Calculated properties

At the DFT-r2SCAN level, Lu3 Pt1 Ru2 in P4/mmm shows a density of 13.63 g/cm³, a mean distance to the nearest neighbour of 2.875 Å, a lattice constant a of 3.369 Å, a lattice constant c of 9.897 Å and a mean distance from the Lu site to its 14 nearest neighbours of 3.090 Å.

At the DFT-r2SCAN level, Fe2 Pb1 Si1 in P4/mmm (remark: doubtful: the cell is unstable against strain in DFT) shows an elastic constant C11 of 144.6 GPa, an elastic constant C12 of 71.70 GPa, an elastic constant C13 of 42.40 GPa, an elastic constant C33 of 117.0 GPa and an elastic constant C44 of -95.03 GPa.

At the DFT-PBEsol level, SrCuAsF in P4/nmm (remark: without LO-TO splitting) shows a highest zone-center phonon frequency of 289 cm-1.

According to PET-OMat-S (machine-learned potential), Ca1 Mn2 Rb2 Te4 in C2/m (remark: without LO-TO splitting) has a highest zone-center phonon frequency of 210 cm-1.

According to r²SCAN+rVV10, Ti5Cu4Al in P4/mmm has a volume of 14 Å³/atom.

At the RS-DDH level, Br2 Cl4 Rb2 Te1 in I4/mmm (-0.8% uniaxial strain along [110]) shows a calculated band gap of 3.9 eV.

At the DFT-r2SCAN level, As1 Cu3 Se4 in Pc shows a volume of 21 Å³/atom.

At the N12 level, C4 Ta4 Zr1 in I4/m shows a density of states within about 0.2 eV of the Fermi level of 0.420 states/eV per atom.

At the DFT-PBEsol level, Cl6 Rb2 Se1 in Fm3̄m shows a formation energy of -1.2 eV/atom.

According to PET-OMat-S (machine-learned potential), Cd3SbCl3 in Pm-3m has a volume of 27 Å³/atom.

According to PBE0, Br4 Pb1 Rb2 in C2/m has a calculated band gap of 4.5 eV.

According to DFT-r2SCAN, Al4 In1 N2 P3 in I4̄m2 (on the lattice of GaAl4N2P3) has a density of states within about 0.2 eV of the Fermi level of 0.067 states/eV per atom.

According to DFT-PBEsol, Co1 In1 Ru4 in Pm has a mean distance from the Ru site to its 12 nearest neighbours of 2.693 Å.

According to PET-MAD-S 1.6 (machine-learned potential), Pb7 Se8 Sn1 in Fm3̄m (-0.5% biaxial strain in the (001) plane) has a volume of 29 Å³/atom.

According to r²SCAN+D3(BJ), triclinic rubrene (C₄₂H₂₈) (remark: doubtful: the cell isn't fully relaxed) has a formation energy of 0.0 eV/atom.

According to DFT-PBEsol, rorisite (CaFCl) in P4/nmm (-2.4% biaxial strain in the (001) plane) has an energy relative to the unstrained cell of 5.028 meV/atom and a mean in-plane stress, positive in tension of -2.005 GPa.